Simulation summary

| formula | case | theory | remark | common logarithm of the defect's diffusion coefficient in cm² s⁻¹, charge state +2, 100 °C | common logarithm of the defect's diffusion coefficient in cm² s⁻¹, charge state +2, 200 °C | common logarithm of the defect's diffusion coefficient in cm² s⁻¹, charge state +2, 300 °C | common logarithm of the defect's diffusion coefficient in cm² s⁻¹, charge state +2, 400 °C |
|---|---|---|---|---|---|---|---|
| oxygen vacancy in amorphous Ga2O3 | 180-atom supercell, sample 3 | HSE06 + transition-state theory with r²SCAN prefactors | a learned potential made the glass; not checked against measurements | -23.4 | -18.9 | -16.0 | -13.9 |